Computed values

Formula  Space group  Functional  E_f [eV per atom]
La5In  #123  PBEsol  -0.2
CuPt4Al5  P4/m  TM  -0.8